1. amorphous InGaZnO4 cooled from the melt at 3 K/ps, Ga atom (bonded to 4 O at 1.82 to 1.88 Å), defect-free quenched configuration #4: r2SCAN with semicore states (remark: such values missed their lab check; a learned potential made the glass) ⁷¹Ga quadrupole coupling constant (C_Q) -16.0 MHz